At the DFT-LDA level, a Pb3SnSe4(100) slab (space group I4/mmm) (film thickness 15.2 Å) shows a calculated bandgap of 0.30 eV.
At the HSE06 hybrid DFT level, an Ag2PdF4(010) slab (space group P2_1/c) (film thickness 4.4 Å) shows a calculated minimum direct band gap of 3.090 eV.